First-principles data

Task: estimate the r2SCAN+rVV10 result for Hf$_3$SiO$_8$ in #215.
Answer: net magnetization 0.0 Bohr magnetons per atom

Task: estimate the DFT (r2SCAN) result for Nd$_2$Zr$_2$O$_7$ in #227 (remark: 4f moments left out).
Answer: net magnetization 0.0 Bohr magnetons per atom

Q: What does r2SCAN+D4 give for MoTeSe in Pnma?
A: The net magnetization is 0.0 Bohr magnetons per atom.

Q: What does DFT (r2SCAN) give for Pd$_{48}$BeP$_{15}$ in #8?
A: The net magnetization is 0.0 Bohr magnetons per atom.

Q: What does vdW-DF-cx give for 4H-SnSe$_2$?
A: The net magnetization is 0.0 Bohr magnetons per atom.

Task: estimate the hybrid DFT (HSE06) result for Ba$_3$In$_2$(AsO$_4$)$_4$ in #14.
Answer: net magnetization 0.0 Bohr magnetons per atom

Task: estimate the DFT (r2SCAN) result for TiN.
Answer: net magnetization 0.0 Bohr magnetons per atom

Task: estimate the vdW-DF3-opt2 result for HfTe$_5$ in #63.
Answer: net magnetization 0.0 Bohr magnetons per atom

Q: What does DFT (r2SCAN) give for Ca$_3$AuSn$_3$ in #12?
A: The net magnetization is 0.0 Bohr magnetons per atom.

Q: What does HSEsol give for Cu8Be15InGa8Te32 in P-4?
A: The net magnetization is 0.0 Bohr magnetons per atom.

Q: What does r2SCAN+rVV10 give for Cs$_2$GeSe$_4$ in #12?
A: The net magnetization is 0.0 Bohr magnetons per atom.

Q: What does DFT (r2SCAN) give for CuCdAlS$_3$ in #20?
A: The net magnetization is 0.0 Bohr magnetons per atom.

Task: estimate the DFT (r2SCAN) result for HfAgGa in #187.
Answer: net magnetization 0.0 Bohr magnetons per atom

Task: estimate the r2SCAN+rVV10 result for K3TeF7 in P4/mbm.
Answer: net magnetization 0.0 Bohr magnetons per atom

Q: What does DFT (r2SCAN) give for ScZr4S8 in R-3m?
A: The net magnetization is 0.0 Bohr magnetons per atom.

Task: estimate the DFT (r2SCAN) result for Hf$_4$Ru$_5$In in #166.
Answer: net magnetization 0.0 Bohr magnetons per atom